Simulation summary

aluminum rhodium oxide AlRhO3 in #160 by r2SCAN, at 300 K with vibrations => volume at 300 K with vibrations by r2SCAN 9.92 Å³ per atom
hafnium rhodium platinum boride Hf2Rh5PtB in #107 by r2SCAN, at 300 K with vibrations => volume at 300 K with vibrations by r2SCAN 14.45 Å³ per atom